DFT results

third activated complex of the reaction in which HF splits the zirconium–oxygen bond of Zr(OH)3-OZr(OH)3 (a cluster mimicking ZrO2) in aqueous solution, no further explicit waters, etchant at 1 mol/L, a path on which the metal first binds the new group; at this point: Zr-O breaks / B3LYP-D4/C-PCM / Zr-O bond distance (bond to the leaving group) 3.453 Å / imaginary frequency magnitude 65 1/cm